crystal; system; method; remark; result
adsorbed SiH4 on Si-terminated Mo3Si(110) carrying 17.7 pre-adsorbed F per nm²; A = 1.35 nm²; rev-vdW-DF2; "this method missed its lab check on clean surfaces; the surface itself rearranges; it may split as it lands; it binds differently on the clean surface"; adsorption energy relative to that on the clean surface (positive = destabilized) 1.21 eV
monoclinic zirconium oxide; defect pair of Cl replacing O and F replacing O, charge +1, spin 1/2, on the O site with 3 Zr at a mean 2.09 Å and the O site with 3 Zr at a mean 2.09 Å, about C1 symmetry, nucleus: O with 4 Zr at 2.11 to 2.29 Å, 2.11 Å from the atom with the most spin; r2SCAN on HSE06 geometries; -; "oxygen-17 quadrupole coupling constant (QCC) -0.50 MHz; local spin population from Voronoi analysis 0.074 electrons"